We ran r²SCAN+rVV10 on the reaction O-H* + SiH3(NiPr2) → O-SiH3* + HNiPr2 (first ligand exchange) on low-quartz SiO$_{2}$(0001) with 9.7 geminal silanols per nm² (in-plane supercell area 1.44 nm²) and found that its ZPE(adsorbed state before reaction) − ZPE(separated reactants) is -0.01 eV and its zero-point vibrational energy (ZPVE) correction to the reaction energy between separated reactants and separated products is 0.03 eV.
We ran r²SCAN+rVV10 on the reaction N-H* + SbCl3 → N-SbCl2* + HCl (first ligand exchange) on beta-Si$_{3}$N$_{4}$ (0001) surface, 6.0 NH$_{2}$/nm² + 6.0 NH/nm² (in-plane supercell area 1.50 nm²) and found that its ZPE(adsorbed state before reaction) − ZPE(separated reactants) is 0.02 eV and its zero-point vibrational energy (ZPVE) correction to the reaction energy between separated reactants and separated products is -0.13 eV.
We ran r²SCAN+rVV10 on the reaction Ru(dmbd)(CO)3 → Ru(dmbd)(CO)2* + CO* (dissociative adsorption; dmbd = 2,3-dimethylbutadiene) on clean (111) surface of Al (in-plane supercell area 1.10 nm²) (remark: a bond of the adsorbed molecule has already changed) and found that its ZPE(adsorbed state before reaction) − ZPE(separated reactants) is -0.01 eV.
We ran r²SCAN+rVV10 on the etch step (*Ge)GeCl3 + F(g) → *Ge• + GeCl3F(g) (F• breaking the last Ge-Ge back bond; once the site has reacted with 2 Cl2) on Cl-terminated Ge(100)-(2×1), one Cl per dimer atom (1.28 nm² slab cell) (remark: includes the strain of a crowded layer) and found that its ZPE correction to E$_{ads}$ before reaction is 0.02 eV and its zero-point vibrational energy correction to the overall reaction energy, separated reactants to separated products is 0.04 eV.